Simulation summary

Calculations on an O atom (bonded to 1 Ga and 3 Zn; 3.43 Å from the defect) at an O vacancy holding two H (charge +2; as one H on metal and a hydroxyl; the missing O was bonded to 1 In, 1 Ga and 1 Zn; nearest metals Zn at 1.9 Å, In at 2.1 Å, Ga at 2.7 Å, Zn at 3.4 Å and Zn at 3.4 Å) in a-InGaZnO$_{4}$ (low density, 5.53 g/cc) with HSE06 on r²SCAN geometries (remark: such values missed their lab check; a learned potential made the glass) yield an electric quadrupole coupling constant C_Q of the O-17 nucleus of 2.16 MHz.